Calculated properties

A (110)-cut slab of GaMnNi3 (thickness ≈ 8 Å, indices referred to the ordered cell, Au substituted for the outermost Ni) was studied in DFT (LDA), where its work function equals 4.94 eV.